DFT results

| Formula | Symmetry | Method | Result |
|---|---|---|---|
| C28H28N4O2S2 | P-1, triclinic | r²SCAN+rVV10 | field gradient Vzz (O) 16.8 ×10²¹ V/m²; field gradient's asymmetry (O) 0.47; quadrupole coupling size (O) 10.4 MHz; highest NQR line (O) 3.00 MHz; field gradient Vzz (S) 20.4 ×10²¹ V/m²; field gradient's asymmetry (S) 0.77 |
| tungsten oxytetrabromide | I4, tetragonal | r²SCAN+rVV10 | field gradient Vzz (W) -28.7 ×10²¹ V/m²; field gradient's asymmetry (W) 0.00; field gradient Vzz (O) -0.045 ×10²¹ V/m²; field gradient's asymmetry (O) 0.00; quadrupole coupling size (O) 0.028 MHz; highest NQR line (O) 0.008 MHz |
| InAg2MgBa | I-4m2, tetragonal | r2SCAN | field gradient Vzz (Ba) 1.85 ×10²¹ V/m²; field gradient's asymmetry (Ba) 0.00; quadrupole coupling size (Ba) 10.5 MHz; highest NQR line (Ba) 5.27 MHz; field gradient Vzz (Mg) 0.35 ×10²¹ V/m²; field gradient's asymmetry (Mg) 0.00 |
| AlTa3C | Cmcm, orthorhombic | r2SCAN | field gradient Vzz (Al) 1.80 ×10²¹ V/m²; field gradient's asymmetry (Al) 0.89; quadrupole coupling size (Al) 6.37 MHz; highest NQR line (Al) 1.71 MHz; field gradient Vzz (C) -0.40 ×10²¹ V/m²; field gradient's asymmetry (C) 0.51 |
| Pu2Cl3F | C2/m, monoclinic | r²SCAN+U | field gradient Vzz (F) 1.33 ×10²¹ V/m²; field gradient's asymmetry (F) 0.87 |
| MgKCl2F | P4/mmm, tetragonal | r2SCAN | field gradient Vzz (F) 6.57 ×10²¹ V/m²; field gradient's asymmetry (F) 0.00 |
| MgBaH3F | Cmcm, orthorhombic | r2SCAN | field gradient Vzz (Ba) 3.08 ×10²¹ V/m²; field gradient's asymmetry (Ba) 0.35; quadrupole coupling size (Ba) 17.6 MHz; highest NQR line (Ba) 8.96 MHz; field gradient Vzz (Mg) 1.85 ×10²¹ V/m²; field gradient's asymmetry (Mg) 0.30 |
| ScMnBa2Te5 | Cmc21, orthorhombic | r²SCAN+rVV10 | field gradient Vzz (Mn) -0.91 ×10²¹ V/m²; field gradient's asymmetry (Mn) 0.84; quadrupole coupling size (Mn) 7.24 MHz; highest NQR line (Mn) 1.97 MHz; field gradient Vzz (Sc) -1.11 ×10²¹ V/m²; field gradient's asymmetry (Sc) 0.91 |